hexagonal Hf$_6$PtIn$_2$ (space group P-62m, #189), neutral B at an interstitial site (B$_\text{i}$), 27-site supercell by DFT-HSE06 → DOS near E$_F$ (about ±0.4 eV) 0.579 states/eV per atom
orthorhombic CuRe$_2$Co$_3$Si$_3$ (space group Amm2, #38) by DFT (LDA) → DOS near E$_F$ (about ±0.4 eV) 0.927 states/eV per atom
rhombohedral ordered Ge$_{0.75}$Si$_{0.25}$ (space group R-3, #148), As substituting for Si (As$_\text{Si}$), 1 in every 16 substituted by DFT (LDA) → DOS near E$_F$ (about ±0.4 eV) 0.215 states/eV per atom
monoclinic SnPtS$_3$Te (space group Cm, #8) by SOGGA11 → DOS near E$_F$ (about ±0.4 eV) 0.123 states/eV per atom